DFT results

The (11-20) surface of SnSi3C in R3m (5.5 Å film) was studied in r2SCAN, where its work function equals 4.61 eV.

Hg2MgZn3SSe5 in Cm was studied in HSE06, where its formation energy per atom equals -0.76 eV atom⁻¹.

Within HSE06, Ga$_{2}$PtY$_{2}$ in C2/m is found to have a calculated E$_{g}$ of 0.00 eV.

Within HSEsol, Si substituting for O (4-fold site) in GdTaO4 in P2/c (1 in 16) (remark: doubtful) is found to have a calculated widest band gap in the vicinity of the Fermi level of 1.650 eV.